| Compound | Space group | System | Functional | Remark | Result |
|---|---|---|---|---|---|
| Mo3Al | Pm-3n | Cr3Si-type structure, in tension along [100], other stresses relaxed | r²SCAN | past the first instability in r2SCAN | lowest phonon frequency (over a small supercell's wavevectors without the translations, negative if imaginary, at 20% tensile strain) -1.56 THz |
| cubic barium metastannate | No. 221 | cubic perovskite, uniaxial tensile stress along [111], all other stress components zero | r²SCAN | - | lowest phonon frequency (over a small supercell's wavevectors without the translations, negative if imaginary, at 7.5% tensile strain) 1.96 THz; lowest phonon frequency (over a small supercell's wavevectors without the translations, negative if imaginary, at 10% tensile strain) 0.98 THz |